Crystal  Space group  Case  measured  Theory  Remark  Mean electron mass [m_e]
CdZnIn4O8  F-43m  -  -  PBEsol  -  0.16
MgB2H8  P42nm  -0.5% biaxial strain in the (100) plane  -  PBEsol  -  0.61
ordered Sc$_{0.5}$Al$_{0.5}$N  No. 123  applied [100]–[001] shear of +4.5%  -  LDA  -  0.20
SnSiO4  P2  +2% uniaxial strain along [010]  -  PBEsol+D3  -  0.47
MgGeO2  P4mm  -  -  LDA  -  0.68
Mg$_{2}$HfSiO$_{6}$  No. 146  -  -  PBEsol  -  0.49
KLaTi$_{2}$O$_{6}$  No. 25  in the unit cell of KLaZr$_{2}$O$_{6}$  -  PBE  -  1.63
Mg2CdZn2S5  Imm2  -  -  r2SCAN  -  0.24
Mg3Cd2Zn3O8  P3m1  +3% uniaxial strain along [1-100]  -  PBE+D3  -  0.19
TaVO$_{5}$  No. 12  -  -  PBE  doubtful  0.97
SnZnO$_{2}$  No. 99  at a pressure of 1.5 GPa  -  PBE+D3+U  -  0.47
ScGa$_{2}$AlO$_{6}$  No. 146  -  -  PBE  -  0.36
Zn$_{2}$SnSiO$_{6}$  No. 146  under biaxial strain of -2.4% in the (0001) plane  -  mBJ  -  0.37
GeCdZn$_{2}$O$_{4}$  No. 6  -  -  PBEsol  -  0.83
Ba$_{4}$PbHf$_{5}$O$_{15}$  No. 123  in the unit cell of Ba$_{4}$PbTi$_{5}$O$_{15}$  -  PBE  -  0.48
Li$_{6}$NbAsO$_{8}$  No. 3  -  -  PBEsol  -  1.39
WPbO$_{4}$  No. 52  -  -  LDA  -  1.94
ordered SnS$_{0.25}$Se$_{1.75}$  No. 5  -  -  LDA  doubtful: it relaxed to a cell whose proportions differ from the given one's by over 8%  0.14
Ga$_{2}$Al$_{2}$PAs$_{3}$  No. 8  ε_[100] = +2%, uniaxial  -  PBE  -  0.09
ordered KCl$_{0.75}$Br$_{0.25}$  No. 166  under biaxial strain of +2% in the (0001) plane  -  RPBE+D3  -  0.44
CdHg$_{2}$S$_{3}$  No. 44  -  -  RPBE  doubtful: the gap is so narrow that the bands may be inverted  0.03
rutile SnO$_{2}$  -  under biaxial strain of -0.8% in the (001) plane  unstrained SnO2 (P42/mnm): electron mass 0.3 m_e (density-of-states)  PBE  -  0.17
ordered Rb$_{0.6}$Na$_{0.4}$Br  No. 139  under biaxial strain of +1.5% in the (001) plane  -  PBE  -  0.39
GaB$_{3}$N$_{2}$P$_{2}$  No. 25  at a pressure of 8 GPa  -  GLLB-SC  -  0.42